HSE gives Cs2KInCl6 (R-3) (remark: doubtful: the cell and its end members may not have kept one structure) a mixing enthalpy with respect to R-3 K3InCl6 and R-3 Cs3InCl6 of -20.96 meV/atom.